Simulation summary

W_Ga with an additional H near the a-SiO2/a-InGaZnO4 interface, model 2 (a-InGaZnO4 side of interface 1, d = 1.8 Å) was studied in HISS (remark: one site in one model; a metastable level in HSE06; the glass itself may hold the carrier; the passivant doesn't stay bonded at the defect; includes a wider rearrangement of the stack; an unsure charge correction; not checked against measurements), where its ε(+3/+2) − E_VBM, a-InGaZnO4 equals 2.83 eV.